Calculated properties

[r2SCAN+rVV10] Si0.5Ge0.5(100)-(2×1), with one H on each dimer atom, Zr atom (in Cl3Zr; bonded to 3 Cl, and to Si of the surface) of the adsorbed product of the step Si-H* + ZrCl4 → Si-ZrCl3* + HCl, coverage 0.82 per nm² (remark: one random arrangement of the alloy; the product may have lower forms): shortest Zr–Cl bond length = 2.32 Å, largest bond length d(Zr–Cl) = 2.33 Å, Zr–Si bond length to the surface = 2.67 Å, z − z(top heavy atom of the adsorbate-free surface) = 2.5 Å